Calculated properties

formula; symmetry; case; theory; remark; result; experiment
La2Sb2TeS; P4/nmm; Br_S, 1 in 4; GGA-PBE; -; "lattice constant a 4.330 Å; lattice constant c 18.88 Å; mean distance from the doped site to its 5 nearest neighbours 3.125 Å; change in volume per atom 1.353 %"; -
TaNbAs4; Cm; (010) surface, 5.1 Å film; r²SCAN; -; calculated band gap 0.0 eV; -
SnGeO4; Cmmm; -; HSEsol; -; calculated band gap 2.7 eV; -
Ga5Al3Se8; P3m1; Sn substituting for Al (site 3 of 3), 1 in 9; DFT-LDA; doubtful: it includes the strain energy of another functional's geometry; substitution energy 2.0 eV; -
BaEuSi4; P-3m1; -; r²SCAN; -; "density of states within about 0.4 eV of the Fermi level 0.598 states/eV per atom; spin polarisation near the Fermi level 47.83 %; largest spin moment on one atom 6.733 μB"; -
I-copper tungsten sulfide; -; 2D form, 4 layers; HSE03; -; electron affinity 4.1 eV; -
bismuth trisulfide; R-3m; Sb_S (3-fold site), 4.76% Sb; r²SCANh; doubtful; "net spin moment of the cell 0.250 μB; largest spin moment on one atom 0.049 μB"; -
In3GaSe3S; Pm; sheet, 2 layers; PBE+D3; doubtful; ionization potential 5.7 eV; -
Mg2SnGeO6; R3; -; HSE06@PBE; -; calculated band gap 4.2 eV; -
rock-salt RbCl; Fm-3m; -; HSE; -; calculated band gap 6.3 eV; band gap 8.5 eV (NaCl structure)
NbW2C2N; P3m1; neutral N_i, 24-atom cell; DFT-LDA; -; density of states within about 0.4 eV of the Fermi level 0.165 states/eV per atom; -
L10 NiPt (110) surface; -; 5.7 Å film; GGA-PBEsol; -; surface energy 2.5 J/m²; -